{"compound": "hydroxylated α-cristobalite SiO2(101) (single silanols, 4.9 OH/nm²)", "system": "band of the C-C stretch of CH3 bonded to C (mixed with the rock of CH3 bonded to C; skeletal bend at C bonded to three C and O; the higher in wavenumber of 2 such; 2 modes per cell) at the reacting site after the step O-HfCl3* + tBuOH → O-HfCl2(OtBu)* + HCl (earlier: HfCl4 binds at O-H and loses Cl as HCl), lateral cell size 1.6 nm²", "method": "PBEsol", "remark": "not checked against measurements; the product may have lower forms", "integrated IR absorption intensity per cell, polarised along the surface normal [km/mol]": 5.5}
{"compound": "hydroxylated monoclinic HfO2(001), with 7.6 bridging OH per nm²", "system": "one impact of a neutral 25 eV Ar atom, incident along the normal, aimed at a point 0.1 Å from the highest Hf atom, on a line that passes 1.83 Å from O at the top and 1.78 Å from O 0.3 Å below the top, slab at 0 K", "method": "r2SCAN molecular dynamics", "remark": "one trajectory, not a mean", "maximum depth d_max of Ar below the topmost host atom (negative above it) [Å]": -0.31, "minimum over time of the distance from the projectile to the nearest H atom [Å]": 2.36, "minimum over time of the distance from the projectile to the nearest Hf atom [Å]": 1.60, "minimum over time of the distance from the projectile to the nearest O atom [Å]": 2.08, "largest kinetic energy acquired by a recoiling O atom of the target [eV]": 1.10, "largest kinetic energy acquired by a recoiling Hf atom of the target [eV]": 8.78}